Calculated properties

DFT (r2SCAN) predicts that H diffusion along the Σ19 (116)[1-10] symmetric tilt grain boundary in bcc Mo (remark: this method missed its lab check) has an energy barrier for interstitial hydrogen migration parallel to [1-10] of 0.18 eV and an energy barrier for interstitial hydrogen migration parallel to [33-1] of 1.18 eV.

rev-vdW-DF2//r²SCAN+rVV10 gives F2 adsorbed on amorphous HfO2 with 6.7 F per nm² (coverage 0.84 per nm², intact) (remark: not checked against measurements; partly dissociated, with a bond stretched by over 18%; one small patch, and a learned potential made the glass; the surface is metastable, as it has a lower form; at best metastable, as a reacted form is lower in r2SCAN+rVV10) an adsorption energy E_ads (negative = exothermic) of -0.55 eV.

r²SCAN+rVV10 gives a Hf atom (bonded to 4 Br, and to 3 Co of the surface) of intact adsorbed HfBr4 on pristine cobalt (0001) substrate (adsorption density 1.19 nm⁻²) a distance from Hf to its nearest bonded Br neighbour of 2.62 Å, a longest Hf-Br bond distance of 2.74 Å, a d_min(Hf_ads–Co_surf) of 2.29 Å, a longest Hf–Co(surf) bond length of 3.15 Å and a height z (z = 0 at the top heavy atom of the adsorbate-free surface) of 2.1 Å.

r²SCAN+rVV10//rev-vdW-DF2 gives SiH2I adsorbed on the Ru/Si-terminated (110) facet of RuSi with CsCl-type structure at an Si precoverage of 14.4 per nm² (surface cell area 0.97 nm²) (remark: the same calculation in rev-vdW-DF2 missed its lab check on clean surfaces; the surface itself rearranges) an energy of formation from SiH4(g), HI(g) and H2(g) of -1.26 eV and a ΔΔE_ads vs. clean surface (positive = weaker binding) of 1.16 eV.

transition-state theory on ωB97M-V//r²SCAN+rVV10 gives the reaction O-In(acac)2* + H2O → O-In(OH)(acac)* + Hacac (co-reactant's ligand exchange; following O-H* + In(acac)3 → O-In(acac)2* + Hacac; the grafted In is bonded to one O and one OH of the surface) on hydroxylated (0001) surface of wurtzite-type ZnO, bearing 5.6 bridging OH groups per square nanometre (1.08 nm² surface cell) (remark: r2SCAN+rVV10 missed its lab check on barriers; a lower path may exist; the polar slab has an unscreened field; the products lie above the transition state) a log10 of the reaction rate per free site in s⁻¹ from the gas at 1 Torr and 200 °C of 2.2, a log10 of the reaction rate per free site in s⁻¹ from the gas at 1 Torr and 300 °C of 2.1, a log10 of the reaction rate per free site in s⁻¹ from the gas at 1 Torr and 400 °C of 2.0, a log10[k(100 °C)/s⁻¹], starting from an intermediate of -0.1, a log10[k(200 °C)/s⁻¹], starting from an intermediate of 2.8 and a log10[k(300 °C)/s⁻¹], starting from an intermediate of 4.6.

HSE06-D3(BJ)//r²SCAN+rVV10 with a ωB97M-V cluster correction predicts that the etch step (*O)SiF3 + HF(g) → *OH + SiF4(g) (HF breaking the last Si-O back bond; once the site has reacted with 2 HF) on NH2-terminated α-cristobalite SiO2(101) at 4.9 NH2 nm⁻² (1.63 nm² surface cell) (remark: r2SCAN+rVV10 missed its lab check on barriers; the surface is metastable, as it has a lower form) has an E_act (adsorbed reactants → TS) of 1.30 eV, a saddle-point energy relative to the separated-reactant asymptote of 0.56 eV and a reverse activation energy relative to the adsorbed products of 0.82 eV.

r²SCAN+rVV10 predicts that the reaction OH(surface) + 1/2 Br2(g) → Br(surface) + 1/2 O2(g) + 1/2 H2(g) on hydroxylated monoclinic ZrO2(001), with 7.5 bridging OH per nm², after replacing 7.5 OH per nm² by Br (1.07 nm² cell) (remark: not checked against measurements) has a mean energy change of the reaction on going from zero to this coverage of 2.05 eV.

hybrid DFT (HSE06) predicts that a substitutional titanium impurity at the lanthanum site in A-type lanthanum oxide (charge +2, spin 1/2, about Cs symmetry, nucleus: O with 5 La at 2.67 to 2.81 Å and 4 O at 2.96 to 2.97 Å, with the most spin) has a ¹⁷O principal hyperfine coupling constant (smallest in magnitude) of 85.6 MHz, a ¹⁷O HFC principal value A_ii (second largest in magnitude) of 86.3 MHz, a principal component of A(¹⁷O) with the largest absolute value of -292 MHz and a core contribution to the ¹⁷O Fermi contact term of 109 MHz.

binary-encounter-Bethe (BEB) theory on Hartree-Fock orbitals with an ωB97M-V threshold predicts that gaseous GaMe2(OH2) (name: aquadimethylgallium) (remark: this method missed its lab check) has a maximum total electron ionization cross section σ_max of 12.0 Å².

transition-state theory on r²SCAN+rVV10 predicts that the reaction Si-O + HCl → Si-Cl + H-O of one molecule with one Si-O bond in BSG dielectric containing four boron atoms per 15 silicon atoms (represented by Si30B8O72) (at a typical Si–O–Si linkage of 144°, breaking bond 1.61 Å, target Si bonded to 4 O, leaving O to 2 Si) (remark: not checked against measurements; the glass is a bond-switching model; rough, as the saddle's unstable mode wasn't resolved; no tunnelling or back reaction) has a decadic logarithm of the kinetic prefactor in s⁻¹ with the zero-point vibrational term at 25 °C of 10.5, a log₁₀ of the elementary-step rate constant in s⁻¹ once the molecule has reached the bond, at 400 °C of -3.4, a log10 of the number of reactions per bond per second at 400 °C when equilibrated with the gas at 1 bar of -7.0, a decadic logarithm of the kinetic prefactor in s⁻¹ with the zero-point vibrational term at 400 °C of 11.0, a log₁₀ of the elementary-step rate constant in s⁻¹ once the molecule has reached the bond, at 900 °C of 3.0 and a log10 of the number of reactions per bond per second at 900 °C when equilibrated with the gas at 1 bar of -1.6.

PBEsol on HSE06 geometries predicts that a substitutional boron impurity at the silicon site complexed with a carbon-on-silicon antisite in 4H-silicon carbide (space group P6_3mc) (4H, q = 0, S = 1/2, Si(k)–Si(k) sites, approx. C1 symmetry) has a total boron spin population of 0.02 electrons, a total carbon spin population of 0.89 electrons and a total silicon spin population of 0.09 electrons.

LAK on r²SCAN geometries predicts that an O atom (bonded to 3 Ga and 1 Zn; 3.44 Å from the defect) at an O vacancy (charge 0; the missing O was bonded to 1 Ga and 3 Zn; nearest metals Zn at 1.5 Å, Zn at 1.6 Å, Zn at 1.9 Å, Ga at 1.9 Å and Zn at 3.7 Å) in amorphous Ga-Zn oxide (Ga:Zn = 1:1) (remark: such values missed their lab check; a learned potential made the glass) has an oxygen-17 quadrupolar coupling C_Q of -2.88 MHz.